ruthenium grain-boundary diffusion along the CSL Σ5 (310)[001] symmetric tilt boundary in face-centred cubic iridium by RPBE (remark: the same calculation in r2SCAN missed its lab check; not relaxed in its magnetic state) => activation energy in the easiest direction minus the bulk's -2.12 eV, activation energy in the easiest direction minus the bulk's, plus the segregation energy -2.18 eV
lanthanum grain-boundary diffusion along the CSL Σ5 (210)[001] symmetric tilt boundary in face-centred cubic rhodium by PBEsol (remark: the same calculation in r2SCAN missed its lab check; may depend on the cell's width) => activation energy in the easiest direction minus the bulk's 0.40 eV, activation energy in the easiest direction minus the bulk's, plus the segregation energy -2.92 eV